Calculated properties

Crystal & Symmetry & Case & lab value & Method & Result \\
\hline
Cu2SiTe3 & Imm2 & under 2 GPa & - & HSE06 & V/N 25.4 Å³/atom \\
Co6BSn2 & P-62m & same cell size and shape as Co6BGe2 & - & MVS & DOS within ~0.2 eV of E_F 0.950 states/eV per atom; spin polarization near the Fermi level -73.69 %; largest single-site spin moment (m_max) 1.286 Bohr magnetons \\
Li3PO4 & Pnma & +1% biaxial strain in the (010) plane & - & PET-OMAD-S (machine-learned potential) & lowest optical-branch frequency at the BZ center (negative for an imaginary mode) 84.33 cm-1 \\
Nb6C5N & P-31m & - & - & LDA & DOS within ~0.4 eV of E_F 0.447 states/eV per atom \\
In3PAs2 & Imm2 & - & - & r2SCAN & lattice parameter along the a axis 4.271 Å; b lattice parameter 12.81 Å; unit-cell edge length c 6.037 Å; crystal density 5.281 g/cm³; average nearest-neighbor distance 2.588 Å \\
AgCd2GaSe4 & Pm & - & AgCd2GaSe4 (orthorhombic wurtzite superstructure): density 5.763 g/cm³ (calculated from lattice parameters) & r2SCAN & lattice parameter along the a axis 6.984 Å; b lattice parameter 4.186 Å; unit-cell edge length c 7.458 Å; crystal density 5.471 g/cm³; average nearest-neighbor distance 2.498 Å; ∠(a, c) of the conventional cell 90.61 degrees \\
AlB2-type molybdenum diboride & - & - & density 7.8 g/cm³ (hexagonal), a = 3.06 Å (hexagonal) & PBEsol & crystal density 7.532 g/cm³; average nearest-neighbor distance 1.961 Å; lattice parameter along the a axis 3.020 Å; unit-cell edge length c 3.281 Å; mean distance d_avg of the 12 nearest atoms from the Mo site 2.394 Å \\
Li2Se2BiPS2 & Pm & - & - & HSE06 & calculated band-gap energy 0.30 eV \\